Calculated properties

Formula & Space group & Method & Remark & Result & experiment \\
\hline
niobium molybdenum silicide (NbMoSi) & Pnma & r²SCAN & - & density 7.750 g/cm³; mean distance to the nearest neighbour 2.525 Å; lattice constant a 6.783 Å; lattice constant b 3.398 Å; lattice constant c 8.066 Å; mean distance from the Nb site to its 9 nearest neighbours 2.820 Å & - \\
copper hafnium zirconium sulfide (Cu2HfZr2S8) & C2/m & GGA-PBEsol & - & density 4.893 g/cm³; mean distance to the nearest neighbour 2.408 Å; lattice constant a 11.36 Å; lattice constant b 7.053 Å; lattice constant c 6.358 Å; β of the conventional cell 97.16 ° & - \\
Au-Co-Sn compound Au2CoSn & F-43m & GGA-PBEsol & - & density 14.38 g/cm³; mean distance to the nearest neighbour 2.778 Å; lattice constant a 6.415 Å; shortest distance from Au to another atom 2.778 Å & - \\
Co-Cu-In compound Co2CuIn2 & I4/mmm & GGA-PBEsol & - & density 9.348 g/cm³; mean distance to the nearest neighbour 2.607 Å; lattice constant a 2.974 Å; lattice constant c 16.52 Å; mean distance from the Co site to its 12 nearest neighbours 2.693 Å & - \\
dysprosium disilicate (Dy2Si2O7) & C2/m & GGA-PBEsol & - & density 5.716 g/cm³; mean distance to the nearest neighbour 1.746 Å; lattice constant a 6.881 Å; lattice constant b 8.967 Å; lattice constant c 4.742 Å; β of the conventional cell 101.7 ° & Dy2Si2O7 (type E (orthorhombic)): density = 5.78 g/cm³ (powder, X-ray density) \\
Co6AlGaSi4 & P6/mmm & r²SCAN & - & density 6.157 g/cm³; mean distance to the nearest neighbour 2.325 Å; lattice constant a 4.895 Å; lattice constant c 7.312 Å; mean distance from the Co site to its 10 nearest neighbours 2.393 Å & - \\
Ca6Fe2O & Fm-3m & r²SCAN & doubtful: the run may have ended in a false, metastable or unconverged electronic or spin state & density 2.531 g/cm³; mean distance to the nearest neighbour 2.617 Å; lattice constant a 9.886 Å; mean distance from the Fe site to its 12 nearest neighbours 3.497 Å & - \\
MnCr2SiSe6 & R3 & r²SCAN & - & density 5.343 g/cm³; mean distance to the nearest neighbour 2.500 Å; lattice constant a 6.408 Å; lattice constant c 17.33 Å; mean distance from the Si site to its 6 nearest neighbours 2.478 Å & - \\